Computed values

InSe in I4/mcm / rev-vdW-DF2 / average volume per atom: 28.2 Å³/atom
Nb8C3N5 in Amm2, +0.75% uniaxial strain along [010] / DFT (PBEsol) / average volume per atom: 10.9 Å³/atom